Computed values

bulk diffusion of Co in fcc Cu by DFT (r2SCAN) (remark: this method missed its lab check) → activation energy including any defect formation 1.98 eV